Computed values

Fe₅NbHf₄ (P4/mmm), spins alternating (110) planes / DFT-r2SCAN / net spin moment 0.0 μ_B/atom
Al₂CuCo (I4/mmm) / DFT-r2SCAN (remark: doubtful: two programs disagree under PBEsol) / c-axis length 11.81 Å
As₂Se₃S (Cm) / HSE06+D3 / calculated min. direct gap 1.503 eV
Ba₆SSe₃Te₂ (C2/m) / PET-OMat-S+D3(BJ) (machine-learned potential) (remark: without LO-TO splitting) / ω_max(Γ) 165 cm-1
ZnPbSSe (R3m) / PET-OMAD-S (machine-learned potential) (remark: doubtful: the cell is unstable against strain in DFT) / isotropic shear modulus μ (Hill approximation) 19.48 GPa / isotropic Young's modulus in the Voigt–Reuss–Hill (VRH) scheme 53.19 GPa / C11 85.85 GPa / C12 58.15 GPa / C13 51.61 GPa / C33 98.30 GPa
CoRh₂Ta (Ama2), on the lattice of WRh2Co / HSE12 / calculated bandgap 0.0 eV
Mn₂CdSSe₂ (Imm2) / DFT-PBEsol (remark: not the ground state) / largest on-site spin moment 4.295 μB
Cu₃W₄YO₁₂ (Im-3) / optB88-vdW / calculated bandgap 0.0 eV
PtWGe (Pnma), on the lattice of TiPtGe / r2SCAN+SOC / DOS near EF (about ±0.4 eV) 0.477 states/eV per atom
HgMg₄S₅ (R-3m) / DFT-HSE06 / calculated min. direct gap 2.260 eV / 50th-percentile optical transition energy 7.104 eV
SiI₃F (Pnma), at 4.5 GPa / PBE0 / calculated bandgap 4.5 eV
AlGa₇S₈ (P3m1), -1% biaxial strain in the (0001) plane / r2SCAN0 / calculated min. direct gap 4.080 eV